Simulation summary

| crystal | space group | case | functional | largest displacement magnitude among host-lattice atoms [Å] |
|---|---|---|---|---|
| coesite (silicon dioxide) | C2/c | neutral interstitial lithium (Li_{i}), 24-atom supercell | GGA-PBE | 0.155 |